DFT results

r²SCAN gives Sc6Rh5Au in Cmmm, No. 65 an unscreened free-carrier plasma energy ħω_p of 4.84 eV, a lowest principal unscreened plasma frequency of 4.33 eV, a lowest plasmon excitation energy of 11.41 eV, a −ε′/ε″ (633 nm) of 0.53, a solar absorptance of an opaque sample of 40 % and a visible light transmission (VLT) through a 10 nm film of 50 %.

r²SCAN predicts that YScPd4Sn2 in R-3m, No. 166 has an unscreened free-carrier plasma energy ħω_p of 4.51 eV, a lowest principal unscreened plasma frequency of 4.05 eV, a lowest plasmon excitation energy of 12.85 eV, a −ε′/ε″ (633 nm) of 0.36, a solar absorptance of an opaque sample of 45 % and a visible light transmission (VLT) through a 10 nm film of 41 %.

r²SCAN predicts that Ca3Ir4Ga7 in C2/m, No. 12 has an unscreened free-carrier plasma energy ħω_p of 3.85 eV, a lowest principal unscreened plasma frequency of 2.84 eV, a lowest plasmon excitation energy of 14.36 eV, a −ε′/ε″ (633 nm) of 0.40, a solar absorptance of an opaque sample of 38 % and a visible light transmission (VLT) through a 10 nm film of 26 %.

r2SCAN+rVV10 predicts that SrCaPdZn in R3m, No. 160 has an unscreened free-carrier plasma energy ħω_p of 4.34 eV, a lowest principal unscreened plasma frequency of 4.07 eV, a lowest plasmon excitation energy of 6.76 eV, a −ε′/ε″ (633 nm) of 1.6, a solar absorptance of an opaque sample of 32 % and a visible light transmission (VLT) through a 10 nm film of 55 %.